HfMoSi4 [P4/mmm] by TM => formation energy -0.61 eV atom⁻¹
WPtNi2 [I-4m2] by PBEsol+DMFT => maximum dynamically screened moment of a d shell in the paramagnetic state 0.050 Bohr magnetons, largest instantaneous d-shell moment m_inst 1.041 Bohr magnetons, quasiparticle mass renormalisation 1.162